{"compound": "GaO₃Si", "space_group": "P-31m", "system": "wavelength: 248", "method": "HSE06 with independent particles, at long wavelengths", "long-wavelength refractive index (HSE06-IPA)": 1.75, "static-limit birefringence Δn(0) at the HSE06 independent-particle level": 0.003}